First-principles data

imidazole adsorbed on amorphous SiO2 with 4.1 OH per nm², coverage 0.69 per nm², intact | ωB97M-V//r2SCAN+rVV10 (remark: the same calculation in r2SCAN+rVV10 missed its lab check; one small patch, and a learned potential made the glass; the surface is metastable, as it has a lower form) | adsorption energy E_ads (negative = exothermic) -1.26 eV